First-principles data

Si(110):H with one Si–H bond per top-layer atom, reaction Si-H* + MoOCl4 → Si-(MoOCl4·H)*, 1.25 nm² supercell; rev-vdW-DF2//r²SCAN+rVV10 (remark: r2SCAN+rVV10 missed its lab check on barriers; the path was followed in a higher electronic state); transition-state energy (relative to the separated reactants): 0.50 eV
amorphous Al2O3 with 7.2 OH per nm², reaction [C8H18O3P]H* + MoCl5 → [C8H18O3P]MoCl4* + HCl at a full inhibitor layer of octylphosphonic acid (bound by OctPO3H2 → OctPO3H2*; 4.5 per nm²), 1.11 nm² cell, gas at 10 Pa; transition-state theory on HSE06-D3(BJ)//r²SCAN+rVV10 (remark: not checked against measurements; from a constrained structure, not a true saddle; one patch of a glass that a learned potential made; the reference layer relaxed to a lower form; the slab has a lower form; with estimated vibrations); Arrhenius activation energy of the reaction from the adsorbed state (400 °C): 2.71 eV; log10 of the rate constant of the reaction from the adsorbed state in s⁻¹ (400 °C): -10.0; log10 of the reaction probability per collision (400 °C): -23.8